Simulation summary

r2SCAN run on ordered In0.2Al0.8P0.2Sb0.8(100) slab (I-4), 19.2 Å slab finished: surface energy per unit area = 1.02 J/m^2